Calculated properties

With HISS, we obtain for Ni3S2 (R32) an electronic density of states near the Fermi level (within about 0.2 eV) of 0.297 states/eV per atom.
Calculations on B2 VRu with AM05+SOC yield an electronic density of states near the Fermi level (within about 0.2 eV) of 1.666 states/eV per atom.
With DFT-r2SCAN, we obtain for EuAgSeF (No. 129) (+3% uniaxial strain along [110], other dimensions held) an electronic density of states near the Fermi level (within about 0.2 eV) of 2.451 states/eV per atom, a spin polarisation of the electronic states near the Fermi level of 99.31 %, a largest local spin magnetic moment μ_spin of 6.815 μ_B, a strain energy of 5.240 meV atom⁻¹ and a uniaxial stress (tension positive) of 2.684 GPa.
Calculations on BaAg2InSn (I-4m2) with DFT-r2SCAN yield an electronic density of states near the Fermi level (within about 0.2 eV) of 0.504 states/eV per atom, an unscreened plasma energy averaged over polarisation directions of 5.282 eV, an intraband plasma energy for polarisation parallel to the basal plane of 5.917 eV, a ħω_p,c of 3.695 eV, an orientation-averaged ρλ product of 13.77 10⁻¹⁶ Ω m² and a (ρλ)_ab of 11.12 10⁻¹⁶ Ω m².
Calculations on PdAuMg (No. 107) with LAK yield an electronic density of states near the Fermi level (within about 0.2 eV) of 0.320 states/eV per atom and a mean Fermi speed of 8.322 10⁵ m/s.
With DFT-PBEsol, we obtain for HfGeN2O (No. 107) (on the lattice of HfZrN2O) an electronic density of states near the Fermi level (within about 0.2 eV) of 0.068 states/eV per atom.
Calculations on Hf4CoP (No. 97) with HISS yield an electronic density of states near the Fermi level (within about 0.2 eV) of 0.402 states/eV per atom.
Calculations on Ti2RuPtGa2 (No. 187) with DFT-PBEsol yield an electronic density of states near the Fermi level (within about 0.2 eV) of 0.568 states/eV per atom, a Hill-averaged shear modulus G_H of 50.36 GPa, a VRH-averaged elastic modulus E of 138.5 GPa, a C11 of 314.4 GPa, a C12 of 181.2 GPa and a C13 of 101.7 GPa.
With r2SCAN+SOC, we obtain for ZrCo3B (Pm-3m) (remark: doubtful: the average over energy may be far from the value at the Fermi level itself, and can even change the other way) an electronic density of states near the Fermi level (within about 0.2 eV) of 0.314 states/eV per atom.
With r2SCAN+SOC, we obtain for PdAgZnIn (No. 216) an electronic density of states near the Fermi level (within about 0.2 eV) of 0.269 states/eV per atom and a mean Fermi speed of 13.06 10⁵ m/s.
Calculations on Pr2CuNi3B4 (No. 21) with DFT-HSE06 yield an electronic density of states near the Fermi level (within about 0.2 eV) of 0.402 states/eV per atom, a spin polarisation of the electronic states near the Fermi level of 23.65 % and a largest local spin magnetic moment μ_spin of 2.058 μ_B.
With DFT-PBEsol, we obtain for InSn2Te3 (No. 164) an electronic density of states near the Fermi level (within about 0.2 eV) of 0.400 states/eV per atom, an unscreened plasma energy averaged over polarisation directions of 3.979 eV, an intraband plasma energy for polarisation parallel to the basal plane of 3.842 eV, a ħω_p,c of 4.239 eV, an orientation-averaged ρλ product of 23.15 10⁻¹⁶ Ω m² and a (ρλ)_ab of 24.21 10⁻¹⁶ Ω m².
Calculations on Ru2Ni3Ag (P4/mmm) with vdW-DF2 yield an electronic density of states near the Fermi level (within about 0.2 eV) of 1.341 states/eV per atom.
With rMS-RPBEl, we obtain for RhAl5 (No. 123) an electronic density of states near the Fermi level (within about 0.2 eV) of 0.353 states/eV per atom.
With LDA+SOC, we obtain for Zr3S4Te2 (P-3m1) (at 3 GPa) an electronic density of states near the Fermi level (within about 0.2 eV) of 0.275 states/eV per atom.
Calculations on Ca3CuAl3Si2 (P-62m) with WC yield an electronic density of states near the Fermi level (within about 0.2 eV) of 0.258 states/eV per atom.
With DFT (LDA), we obtain for CrCo5 (No. 123) an electronic density of states near the Fermi level (within about 0.2 eV) of 1.452 states/eV per atom, a spin polarisation of the electronic states near the Fermi level of -32.35 % and a largest local spin magnetic moment μ_spin of 1.554 μ_B.
Calculations on TiWSi (P4/nmm) with HISS yield an electronic density of states near the Fermi level (within about 0.2 eV) of 0.516 states/eV per atom.
With AM05, we obtain for Mo2AlC MAX phase (P63/mmc) an electronic density of states near the Fermi level (within about 0.2 eV) of 0.488 states/eV per atom.
Calculations on Y3PdMg2 (P4/mmm) with DFT-r2SCAN yield an electronic density of states near the Fermi level (within about 0.2 eV) of 0.831 states/eV per atom.
With DFT-r2SCAN, we obtain for CdSe (No. 225) (at 0.5 GPa) (remark: doubtful: the average over energy may be far from the value at the Fermi level itself, and can even change the other way) an electronic density of states near the Fermi level (within about 0.2 eV) of 0.172 states/eV per atom and a mean Fermi speed of 3.159 10⁵ m/s.
With WC, we obtain for MoZrCrRu (P4mm) an electronic density of states near the Fermi level (within about 0.2 eV) of 0.508 states/eV per atom and a mean Fermi speed of 3.188 10⁵ m/s.
Calculations on BaRh3Al2 (P6/mmm) (on the lattice of BaRh3Sn2) with DFT-HSE06 (remark: doubtful: differences from other cells or methods may come from unequal k-meshes, smearings or other settings) yield an electronic density of states near the Fermi level (within about 0.2 eV) of 0.352 states/eV per atom.
With DFT-PBEsol, we obtain for TaPt (P4/nmm) (+3% biaxial strain in the (100) plane) an electronic density of states near the Fermi level (within about 0.2 eV) of 0.481 states/eV per atom, a mean Fermi speed of 5.489 10⁵ m/s, a strain energy of 19.22 meV atom⁻¹ and a half-trace of the in-plane stress tensor (compression negative) of 5.803 GPa.